DFT results

HfZrS3 (C2/m) by r²SCAN => C46 17.7 GPa
Sr3AsCl3 (Pm-3m) by r²SCAN+rVV10 => n-type DOS effective mass 1.2 m₀, Nc at room temperature 3.4e+19 per cm³, energy offset of the second conduction band from the first 0.00 eV, valence-band hole effective mass 0.53 m₀, valence band DOS mass 1.2 m₀, hole effective density of states (Nv) at room temperature 3.1e+19 per cm³